| Formula | Space group | System | Method | Highest stable charge q [e] |
|---|---|---|---|---|
| Ge4Se3S | P-1 | W on Ge's site, an ordered alloy, on the 2i site with 1 S + 2 Se neighbours at a mean 2.53 Å | DD-RSH-CAM | 1 |